First-principles data

CsRbIn2O2 (space group P1); hybrid DFT (HSE06); mean atomic volume: 27 Å3/atom
ordered In0.5Ga0.5Se0.5Te0.5, Mg_In center in a sheet, 1 out of 9; DFT (r2SCAN) (remark: doubtful); substitution energy: 0.1 eV
W3MoGe4Si4 (space group P4mm); OFR2; average DOS within approximately ±0.4 eV of the Fermi level: 0.187 states/eV per atom
orthorhombic antiperovskite Ba3SiO, (001) slab, film thickness 7.4 Å; DFT (PBEsol); surface formation energy: 0.4 J/m^2
Pd7Cu (space group Fm-3m), Co substituting for Cu, 1 in 4; hybrid DFT (HSE06); spin polarisation in the vicinity of the Fermi level: -68.43 %; maximum site-projected spin moment: 2.575 Bohr magnetons
LuAuSi (space group P-6m2), (11-20) surface, 8.5 Å film; BEEF-vdW (remark: doubtful: it includes the strain energy of another functional's geometry); surface formation energy: 1.3 J/m^2
rhombohedral CdGa4Sb4S (space group R3m), (11-20) slab, film thickness 4.3 Å; DFT (PBEsol); surface formation energy: 0.4 J/m^2
Ta3W3C2N4 (space group P3m1), V substituting for W (site 2 of 3), 16.7% V; rMGGAC; average DOS within approximately ±0.4 eV of the Fermi level: 0.198 states/eV per atom